At the r2SCAN+rVV10 with HSE06 band edges level, tetragonal Sr4P2O(110) on top of A-Nd2O3(0001) (remark: 4f levels left out) shows a valence band discontinuity ΔE_v (positive if higher in Sr4P2O) of 3.22 eV and a conduction band discontinuity ΔE_c (positive if higher in Sr4P2O) of -0.148 eV.
At the r2SCAN+rVV10 with HSE06 band edges level, tetragonal Sr2ZnN2(110) on top of monoclinic TiS3(001) shows a valence band discontinuity ΔE_v (positive if higher in Sr2ZnN2) of 0.266 eV and a conduction band discontinuity ΔE_c (positive if higher in Sr2ZnN2) of 0.800 eV.
According to r2SCAN+rVV10 with HSE06 band edges, F-43m InP(100) on Pnnm FeAs2(101) has a valence band discontinuity ΔE_v (positive if higher in InP) of -0.444 eV and a conduction band discontinuity ΔE_c (positive if higher in InP) of -0.386 eV.
At the r2SCAN+rVV10 with HSE06 band edges level, tetragonal SrO2(001) on top of tetragonal BaTiO3(100) shows a valence band discontinuity ΔE_v (positive if higher in SrO2) of 0.708 eV and a conduction band discontinuity ΔE_c (positive if higher in SrO2) of 2.13 eV.